Q: What does r²SCAN give for the (110) VN surface (space group #225) (relaxed 1×1 slab, V–N-terminated on both sides, thickness 15.9 Å, interlayer spacing 1.45 Å at the cleavage plane) (remark: a lower magnetic state may have been missed; in r2SCAN the structure is unstable, or nearly so, even before it's strained; may depend on the slab's thickness; r2SCAN probably overstates the clean faces' magnetism)?
A: The work function is 4.01 eV.
In experiments on VN (Fm-3m), the work function is 3.56 eV.

Task: estimate the PBEsol result for the (100) Ni surface (space group #225) (without surface reconstruction) (remark: not checked against measurements).
Answer: work function 5.05 eV
Experimentally, it has a work function of 5.2 eV ((100) face).

Task: estimate the r2SCAN+rVV10 on rescaled PBEsol geometries result for the (223) Co surface (space group #225) (non-reconstructed, misoriented from the (111) plane) (remark: not checked against measurements).
Answer: work function 4.87 eV
As measured, Co (fcc, Fm-3m) has a work function of 5 eV.

Task: estimate the r²SCAN result for cleavage through a sheet of W on Rh sites in the (111) plane of Rh (space group Fm-3m) (4.0 W per nm² or 1 per 4 primitive cells of the plane, neutral cell, cut between atomic planes 2.19 Å apart, with W on the relaxed surface after cleaving) (remark: r2SCAN probably overstates the clean faces' magnetism).
Answer: work function (of the face with W) 5.19 eV

Task: estimate the r²SCAN result for cleavage through a sheet of W on Ru sites in the (0001) plane of Ru (space group P63/mmc) (3.95 W per nm² or 1 per 4 primitive cells of the plane, neutral cell, cut between atomic planes 2.13 Å apart, with W on the relaxed surface after cleaving).
Answer: work function (of the face with W) 5.04 eV